DFT results

We ran LDA on Sc₂Y₃AlN₆ (Cmmm) (remark: doubtful: it includes the strain energy of another functional's geometry) and found that its formation energy per atom is -1.90 eV per atom.
When BaAlAs2O8 (P-3m1) is calculated with MACE-MPA-0 (machine-learned potential), the Hill shear modulus is 28.99 GPa, the E_Hill is 76.24 GPa, the c11 is 142.2 GPa, the c12 is 69.04 GPa, the c13 is 35.42 GPa and the c33 is 86.59 GPa.
We ran TM on Ti₂Sn₂PtS₁₀ (P-3m1) (remark: doubtful: it includes the strain energy of another functional's geometry) and found that its formation energy per atom is -0.86 eV per atom.
We ran r²SCAN on GaAl₅P₃As₃ (P3m1) and found that its theoretical VBM–CBM gap is 1.75 eV.
When chalcopyrite lithium indium ditelluride (+2.4% equibiaxial strain in (110)) is calculated with PBEsol+D3(BJ), the mean atomic volume is 31.5 Å³/atom.
When Sr₂Fe₂MnCoSi₄ (C222) is calculated with PBEsol, the average bond length from Mn to its 4 closest atoms is 2.289 Å.
We ran MACE-MPA-0 (machine-learned potential) on TiTaO₄ (I4₁md) and found that its mean atomic volume is 11.5 Å³/atom.
We ran LAK on Si5GeSn4 (R3m) and found that its formation energy per atom is 0.15 eV per atom.
When ordered Hg₀.₅Zn₀.₅Te (I-42d) (external pressure of 3 GPa) is calculated with HISS, the lowest optical phonon frequency at Γ (imaginary shown as negative) is 29.98 cm-1.
We ran r²SCAN on NaLiSe (P4/nmm) and found that its effective mass of electrons is 0.27 m0.
We ran HSE06 on L10 AuCu (P4/mmm) and found that its electronic DOS in a window of about ±0.2 eV centered on the Fermi energy is 0.188 states/eV per atom.
When Y₃Fe₂Cd (P4/mmm) is calculated with LDA, the electronic DOS in a window of about ±0.2 eV centered on the Fermi energy is 1.408 states/eV per atom, the DOS spin polarization near E_F is -48.88 % and the maximum local spin moment is 0.979 μ_B.